Calculated properties

Formula, System, Theory, Remark, Result
Sn migration along the Σ5 (310)[001] symmetric tilt grain boundary in fcc Rh, -, DFT (r2SCAN), this method missed its lab check; may depend on the cell's width, "activation energy including any defect formation (along [1-30]) 1.87 eV; activation energy in the easiest direction minus the bulk's -1.55 eV; activation energy in the easiest direction minus the bulk's, plus the segregation energy -2.07 eV"
F diffusion along the coincidence interface of Mo(110) with Si-terminated 3C-SiC(111), "6:5 coincidence cell, rotation angle 19.5°, SiC strained by 2.3% and 0.2%", DFT-PBEsol, the same calculation in r2SCAN missed its lab check; an idealized interface, "activation energy including any defect formation (along [-111]) 1.21 eV; activation energy including any defect formation (along [1-12]) 1.75 eV; activation energy in the easiest direction minus the bulk's 0.56 eV; activation energy in the easiest direction minus the bulk's, plus the segregation energy -1.81 eV"
P diffusion along the coincidence interface of Ru(0001) with N-terminated TiN(111), "matched at 16:13 surface cells, rotated by 13.9°, TiN strained by 0.3% and 0.3%", DFT-PBEsol, the same calculation in r2SCAN missed its lab check; an idealized interface, "activation energy including any defect formation (along [2-1-10]) 2.55 eV; activation energy including any defect formation (along [01-10]) 2.55 eV; activation energy in the easiest direction minus the bulk's -1.41 eV; activation energy in the easiest direction minus the bulk's, plus the segregation energy -1.91 eV"
Cl diffusion along the Σ9 (114)[1-10] STGB in fcc Cu, -, DFT-PBEsol, the same calculation in r2SCAN missed its lab check, activation energy including any defect formation (along [1-10]) 1.17 eV; activation energy including any defect formation (along [22-1]) 1.53 eV
intergranular diffusion of S along the Σ5 (001) twist grain boundary of fcc Ir, -, DFT-PBEsol, the same calculation in r2SCAN missed its lab check, activation energy including any defect formation (along [310]) 2.50 eV; activation energy including any defect formation (along [-130]) 2.49 eV
B diffusion along the Σ3 (110) twist grain boundary in bcc W, -, RPBE, the same calculation in r2SCAN missed its lab check, "activation energy including any defect formation (along [1-12]) 1.90 eV; activation energy including any defect formation (along [1-1-1]) 2.40 eV; activation energy in the easiest direction minus the bulk's 0.33 eV; activation energy in the easiest direction minus the bulk's, plus the segregation energy -1.17 eV"
hafnium diffusion along the CSL heterointerface of Rh(111) and O-terminated low-quartz SiO2(0001), "13:4 coincidence cell, rotation angle 13.9°, SiO2 strained by -1.5% and -1.5%", RPBE, "the same calculation in r2SCAN missed its lab check; an idealized interface; metastable, as the host can rebuild around the defect", "activation energy including any defect formation (along [-101]) 2.17 eV; activation energy including any defect formation (along [1-21]) 2.17 eV; activation energy in the easiest direction minus the bulk's -1.11 eV; activation energy in the easiest direction minus the bulk's, plus the segregation energy -3.52 eV"
Cu diffusing along the (20-21)[1-210] STGB of hcp Ru, -, RPBE, the same calculation in r2SCAN missed its lab check, "activation energy including any defect formation (along [1-210]) 2.90 eV; activation energy including any defect formation (along [10-1-4]) 4.15 eV; activation energy in the easiest direction minus the bulk's -1.54 eV; activation energy in the easiest direction minus the bulk's, plus the segregation energy -2.10 eV"
oxygen diffusion in bulk body-centered cubic molybdenum, -, RPBE, "the same calculation in r2SCAN missed its lab check; the path in the bulk is nearly flat, and its top is unsure", activation energy including any defect formation 0.10 eV
Mg diffusion along the coincidence interface of Cu(001) with TiN(001), "13:9 coincidence cell, rotation angle 33.7°, TiN strained by 1.5% and 1.5%", RPBE, the same calculation in r2SCAN missed its lab check; an idealized interface, "activation energy including any defect formation (along [110]) 1.15 eV; activation energy including any defect formation (along [-110]) 1.15 eV; activation energy in the easiest direction minus the bulk's -0.40 eV; activation energy in the easiest direction minus the bulk's, plus the segregation energy -1.00 eV"
B diffusion along the coincidence interface of Rh(111) with N-terminated WC-type TaN(0001), "matched at 16:13 surface cells, rotated by 13.9°, TaN strained by 1.5% and 1.5%", RPBE, the same calculation in r2SCAN missed its lab check; an idealized interface, "activation energy including any defect formation (along [-101]) 1.54 eV; activation energy including any defect formation (along [1-21]) 1.54 eV; activation energy in the easiest direction minus the bulk's -0.50 eV; activation energy in the easiest direction minus the bulk's, plus the segregation energy -0.80 eV"
Al diffusion along the coincidence interface of Cu(111) with two sheets of graphene, "matched at 12:13 surface cells, rotated by 16.1°, graphene strained by -1.5% and -1.5%", RPBE+D4, the same calculation in r2SCAN missed its lab check; an idealized interface, activation energy including any defect formation (along [-101]) 1.89 eV; activation energy including any defect formation (along [1-21]) 1.89 eV
O diffusion along the coherent interface of Cu(111) with two sheets of h-BN, "1:1 coincidence cell, rotation angle 0°, BN strained by 0.7% and 0.7%", r²SCAN+rVV10, the same calculation in r2SCAN missed its lab check; an idealized interface, "activation energy including any defect formation (along [-101]) 0.61 eV; activation energy including any defect formation (along [1-21]) 0.61 eV; activation energy in the easiest direction minus the bulk's -0.02 eV; activation energy in the easiest direction minus the bulk's, plus the segregation energy -2.03 eV"
Mo diffusion along the coincidence interface of Ru(0001) with Si-terminated 3C-SiC(111), "4:3 coincidence cell, rotation angle 30°, SiC strained by 1.4% and 1.4%", RPBE, the same calculation in r2SCAN missed its lab check; an idealized interface, "activation energy including any defect formation (along [2-1-10]) 4.15 eV; activation energy including any defect formation (along [01-10]) 4.15 eV; activation energy in the easiest direction minus the bulk's -0.75 eV; activation energy in the easiest direction minus the bulk's, plus the segregation energy -1.12 eV"
Nb diffusion along the coincidence interface between Mo (110) and the Ti-terminated (111) face of TiN, "14:13 coincidence cell, rotation angle 0.8°, TiN strained by 0.2% and -2.7%", DFT-PBEsol, the same calculation in r2SCAN missed its lab check; an idealized interface, "activation energy including any defect formation (along [-111]) 4.18 eV; activation energy including any defect formation (along [1-12]) 4.18 eV; activation energy in the easiest direction minus the bulk's -0.09 eV; activation energy in the easiest direction minus the bulk's, plus the segregation energy -0.03 eV"
O diffusion along the coincidence interface of Cu(111) with O-terminated α-quartz SiO2(0001), "4:1 coincidence cell, rotation angle 0°, SiO2 strained by 2.8% and 2.8%", DFT (r2SCAN), this method missed its lab check; an idealized interface, activation energy including any defect formation (along [-101]) 1.04 eV
H diffusion along the coincidence interface of Ru(0001) with Ta-terminated WC-type TaN(0001), "16:13 coincidence cell, rotation angle 13.9°, TaN strained by 2.2% and 2.2%", DFT (r2SCAN), this method missed its lab check; an idealized interface, "activation energy including any defect formation (along [2-1-10]) 0.87 eV; activation energy including any defect formation (along [01-10]) 0.87 eV; activation energy in the easiest direction minus the bulk's 0.35 eV; activation energy in the easiest direction minus the bulk's, plus the segregation energy -0.21 eV"
H migration along the Ti-terminated Ir(111)/TiN(111) coincidence interface, "16:13 coincidence cell, rotation angle 13.9°, TiN strained by 0.8% and 0.8%", DFT (r2SCAN), this method missed its lab check; an idealized interface, "activation energy including any defect formation (along [-101]) 0.46 eV; activation energy including any defect formation (along [1-21]) 0.46 eV; activation energy in the easiest direction minus the bulk's 0.16 eV; activation energy in the easiest direction minus the bulk's, plus the segregation energy -0.65 eV"
O migration along the Σ5 (210)[001] symmetric tilt grain boundary in fcc Ag, -, DFT (r2SCAN), this method missed its lab check, "activation energy including any defect formation (along [001]) 0.22 eV; activation energy including any defect formation (along [1-20]) 0.30 eV; activation energy in the easiest direction minus the bulk's -0.25 eV; activation energy in the easiest direction minus the bulk's, plus the segregation energy -0.82 eV"
Ag diffusion along the coincidence interface of Cu(111) with Ta-terminated trigonal Ta2N(0001), "13:9 coincidence cell, rotation angle 13.9°, Ta2N strained by -1.2% and -1.2%", RPBE, the same calculation in r2SCAN missed its lab check; an idealized interface, "activation energy including any defect formation (along [-101]) 1.45 eV; activation energy including any defect formation (along [1-21]) 1.45 eV; activation energy in the easiest direction minus the bulk's -0.11 eV; activation energy in the easiest direction minus the bulk's, plus the segregation energy -0.47 eV"
S diffusion along the coincidence interface of Ir(111) with N-terminated wurtzite AlN(000-1), "4:3 coincidence cell, rotation angle 30°, AlN strained by 1% and 1%", RPBE, the same calculation in r2SCAN missed its lab check; an idealized interface, "activation energy including any defect formation (along [-101]) 1.35 eV; activation energy including any defect formation (along [1-21]) 1.35 eV; activation energy in the easiest direction minus the bulk's -1.27 eV; activation energy in the easiest direction minus the bulk's, plus the segregation energy -3.43 eV"
C diffusion along the Σ9 (221)[1-10] symmetric tilt grain boundary in fcc Au, -, DFT-PBEsol, the same calculation in r2SCAN missed its lab check, "activation energy including any defect formation (along [1-10]) 0.41 eV; activation energy including any defect formation (along [11-4]) 0.77 eV; activation energy in the easiest direction minus the bulk's -0.11 eV; activation energy in the easiest direction minus the bulk's, plus the segregation energy -0.84 eV"
"N transport along the coincidence interface of Cu(111) with TaN(0001) of WC type, Ta-terminated", "4:3 coincidence cell, rotation angle 30°, TaN strained by -0.6% and -0.6%", DFT (r2SCAN), this method missed its lab check; an idealized interface, "activation energy including any defect formation (along [-101]) 0.80 eV; activation energy including any defect formation (along [1-21]) 0.80 eV; activation energy in the easiest direction minus the bulk's -0.28 eV; activation energy in the easiest direction minus the bulk's, plus the segregation energy -3.05 eV"
Zn interface diffusion at the Cu(111) ∥ Ti(0001) CSL interface, "4:3 surface cells in registry, relative rotation 30°, titanium strained by -0.6% and -0.6%", RPBE, the same calculation in r2SCAN missed its lab check; an idealized interface, activation energy including any defect formation (along [-101]) 1.28 eV; activation energy including any defect formation (along [1-21]) 1.28 eV